Task: estimate the r²SCAN result for Sc4AgGa2In [R-3m, rhombohedral] (under an applied pressure of 12 GPa).
Answer: theoretical bandgap energy 0.0 eV